Calculated properties

Calculations on a neutral Ti vacancy (site 1 of 2) in Ti3SiO8 in P2/m (48-atom cell) with AM05 (remark: doubtful: the moment doesn't fit the electron count, so bands are partly filled on this k-mesh) yield a net spin moment of the cell of 2.962 μB and a largest spin moment on one atom of 0.592 μB.
With TASK, we obtain for W substituting for Ge (site 1 of 2) in Ge in P43212 (1 in 48) a net spin moment of the cell of 2 μB and a largest spin moment on one atom of 1.620 μB.
With r2SCAN+rVV10, we obtain for a substitutional Mn impurity at the Cu site in AgCu2PS4 in #31 (1 out of 8) a net spin moment of the cell of 4 μB and a largest spin moment on one atom of 3.983 μB.
Calculations on a neutral missing O atom (next to 1 Cu and 1 Fe) in BaLa4FeCu4O13 in #83 (46 atoms per supercell) with DFT-PBEsol (remark: doubtful) yield a net spin moment of the cell of 7.166 μB.